Calculated properties

Hf3Ti3CoTe2 (P-62m) by r2SCAN => ωp 2.41 eV, root mean square (RMS) electron velocity on the Fermi surface 2.74 ×10⁵ m/s, ρλ 24.4 ×10⁻¹⁶ Ω m², lowest Drude plasma frequency 1.25 eV, max. plasma freq. 3.78 eV, ρ0λ along the best axis 10.2 ×10⁻¹⁶ Ω m²
monoclinic AsOBr (#5) by r2SCAN+rVV10 => electron effective mass 0.62 m₀